Ba8P5H (I-4) was studied in r2SCAN+rVV10, where its mean electron effective mass equals 1.50 electron masses.

Within r²SCAN, K$_{2}$Hg(SeO$_{3}$)$_{2}$ (R$\bar{3}$m, #166) is found to have a mean electron effective mass of 0.53 electron masses.

BaGeSiS$_{4}$ (P2$_{1}$/m, #11) was studied in r2SCAN+rVV10, where its mean electron effective mass equals 0.95 electron masses.

NaLiTl$_{2}$F$_{8}$ (P2/m, #10) was studied in r²SCAN, where its mean electron effective mass equals 0.50 electron masses.

Pu2Cl2F3 (C2/m) was studied in r²SCAN, where its mean electron effective mass equals 28.00 electron masses.

Within r2SCAN+U+rVV10, Cs$_{3}$Cr$_{2}$Cl$_{9}$ (P6$_{3}$/mmc, #194) is found to have a mean electron effective mass of 7.50 electron masses.

InGaTe$_{3}$ (P2$_{1}$/c, #14) was studied in r2SCAN+rVV10, where its mean electron effective mass equals 0.55 electron masses.

Within r²SCAN, Sn$_{15}$Os$_{3}$O$_{14}$ (Cm, #8) is found to have a mean electron effective mass of 1.10 electron masses.